According to DFT (PBEsol), a neutral Cu vacancy in MnCu2Al Heusler alloy (space group Fm-3m) (32-atom cell) has a DOS near E$_{F}$ (about ±0.4 eV) of 0.391 states/eV per atom, a degree of spin polarisation around E$_{F}$ of -15.39 %, a total spin magnetic moment of the cell of 27.45 Bohr magnetons and a largest local spin magnetic moment μ$_{spin}$ of 3.349 Bohr magnetons.
According to DFT (PBEsol), Cd3Zn2S5 (space group Cm) has a m$_{e}$* of 0.13 m₀.
At the vdW-DF2 level, a (10$\bar{1}$0)-oriented Ni$_{2}$Pd surface (space group P$\bar{3}$m1) (d$_{slab}$ = 4.5 Å) shows a workfunction of 5.31 eV.
According to DFT-LDA, a (100)-oriented Sc$_{4}$YN$_{5}$ surface (space group I4/m) (d$_{slab}$ = 7.2 Å) (remark: doubtful: it includes the strain energy of another functional's geometry) has a specific surface energy of 1.86 J/m^2.
According to DFT (PBEsol), a (001)-oriented film of AgPd$_{6}$Fe$_{2}$ (~8 Å thick, indexed on the ordered crystal's axes, outermost Fe replaced by Co) has a workfunction of 4.70 eV.
According to rev-vdW-DF2, a (10$\bar{1}$0)-oriented AlAg$_{2}$Y$_{3}$ surface (space group P$\bar{3}$m1) (d$_{slab}$ = 8.7 Å) (remark: doubtful: it includes the strain energy of another functional's geometry) has a specific surface energy of 1.25 J/m^2.
According to vdW-DF3-opt2, Hf substituting for Y in YRh3Cu2 (space group P6/mmm) (1 in 6) (remark: doubtful: it includes the strain energy of another functional's geometry) has a substitution energy of 1.47 eV.
According to r2SCAN meta-GGA, K substituting for Ba (12-fold site) in Ba2Ta2O7 (space group Cmcm) (1 in 8) has a cell parameter a of 4.041 Å, a b lattice parameter of 27.17 Å, a length of lattice vector c of 5.872 Å, an average distance from the dopant site to its 12 nearest neighbors of 2.875 Å and a change in average atomic volume of -0.929 %.
At the HSE06 hybrid DFT level, an As$_\text{O}$ center (site 1 of 3) in Al$_{2}$Ca$_{2}$O$_{5}$ (space group Ima2) (5% As-doped) shows a cell parameter a of 15.14 Å, a b lattice parameter of 5.327 Å, a length of lattice vector c of 5.273 Å, an average distance from the dopant site to its 2 nearest neighbors of 2.347 Å and a change in average atomic volume of 4.735 %.
According to PET-OMat-S (machine-learned potential), a Si$_\text{N}$ center (site 1 of 4) in ordered In$_{0.25}$Al$_{0.75}$N (space group P2$_{1}$) (1 out of 16) has a substitution energy of 6.25 eV.
According to vdW-DF-cx, a neutral H$_\text{i}$ center in BiSrBS$_{4}$ (space group P$\bar{1}$) (simulation box of 28 atoms) has a calculated maximum bandgap in the neighbourhood of the Fermi energy of 1.592 eV and a calculated electronic gap between occupied and empty levels of 0.000 eV.
At the r2SCAN meta-GGA level, Co$_{3}$ZrHf$_{2}$ (space group P4/mmm) shows a cell parameter a of 3.178 Å and a length of lattice vector c of 9.573 Å.
At the PBE0 level, a neutral Cd interstitial in KAg3CdC6N6 (space group P312) (34-atom cell) shows a calculated electronic gap between occupied and empty levels of 2.193 eV.
At the DFT (PBEsol) level, a Co$_\text{Pt}$ center (14-fold site) in Pt$_{3}$Sc$_{2}$Ca (space group P4/mmm) (1 out of 12) shows a substitution energy of 1.84 eV.
According to r2SCAN meta-GGA, the (001) surface of MgPd2As (space group Pnma) (8.4 Å film) has a DOS near E$_{F}$ (about ±0.2 eV) of 0.459 states/eV per atom.
According to HSE12s, a neutral Pd vacancy (site 5 of 5) in VCrPd14 (space group P4/mmm) (32-atom cell) (remark: doubtful) has a total spin magnetic moment of the cell of 6.571 Bohr magnetons.